compound & space group & system & functional & remark & overall reaction energy per atom removed [eV] \\
\hline
amorphous ZrF₄ model & - & reaction Zr* + 4 F* + 4 CH3OH(g) → Zr vacancy + Zr(OCH3)4(g) + 4 HF(g) at a top Zr atom (originally bonded to 6 F), A = 1.39 nm² per surface cell & HSE06-D3(BJ)//r²SCAN+rVV10 & r2SCAN+rVV10 missed its lab check on which materials etch; one site of one small amorphous model & 4.47 \\
adsorbate-free β-Ga₂O₃(010) & - & reaction Ga* + 3 HCl(g) + 2 N2H4(g) → Ga vacancy holding 3 H + GaCl3(N2H4)2(g) at a top Ga atom (originally bonded to 3 O), A = 1.37 nm² per surface cell & HSE06-D3(BJ)//r²SCAN+rVV10 & not checked against measurements; the surface is metastable, as it has a lower form & -6.31 \\
fluorinated α-Al₂O₃(0001) with 10.2 F/nm² & - & reaction Al* + 3 F* + CH3COOH(g) → Al vacancy + AlF2(CH3COO)(g) + HF(g) at a top Al atom (originally bonded to 3 F and 3 O), surface: rebuilt, cell area: 1.37 nm² & rev-vdW-DF2//r²SCAN+rVV10 & r2SCAN+rVV10 missed its lab check on which materials etch; the surface has many rebuilt forms, and lower ones may exist & 3.67 \\
GaF₃ (011̄2) facet at its site of sixfold coordination & - & reaction Ga* + 3 F* + 2 SiBr4(g) → Ga vacancy + GaFBr2(g) + 2 SiFBr3(g) at a top Ga atom (originally bonded to 6 F), A = 2.01 nm² per surface cell & ωB97M-V//r²SCAN+rVV10 & r2SCAN+rVV10 missed its lab check on which materials etch & 2.22 \\
LaF₃ in its bulk form & P-3c1 & etch reaction LaF3(s) + 2 CH3SH(g) → LaF(SCH3)2(g) + 2 HF(g) & HSE06-D3(BJ)//r²SCAN+rVV10 & only r2SCAN+rVV10 has a lab check's verdict & 6.08 \\
(001) SnF₄ surface & - & reaction Sn* + 4 F* + 3 HBr(g) → Sn vacancy + SnFBr3(g) + 3 HF(g) at a top Sn atom (originally bonded to 6 F), A = 1.65 nm² per surface cell & rev-vdW-DF2//r²SCAN+rVV10 & r2SCAN+rVV10 missed its lab check on which materials etch & 1.59 \\
bare rutile SnO2(110) & - & reaction Sn* + 4 Htfac(g) → Sn vacancy holding 4 H + Sn(tfac)4(g) (tfac = trifluoroacetylacetonate) at a top Sn atom (originally bonded to 5 O), 1.29 nm² cell & HSE06-D3(BJ)//r²SCAN+rVV10 & r2SCAN+rVV10 missed its lab check on which materials etch; sensitive to the slab's thickness & -1.09 \\
(1̄11) HfF₄ surface & - & reaction Hf* + 4 F* + C2H6(g) → Hf vacancy + HfF3(C2H5)(g) + HF(g) at a top Hf atom (originally bonded to 6 F), A = 1.78 nm² per surface cell & HSE06-D3(BJ)//r²SCAN+rVV10 & r2SCAN+rVV10 missed its lab check on which materials etch & 5.03 \\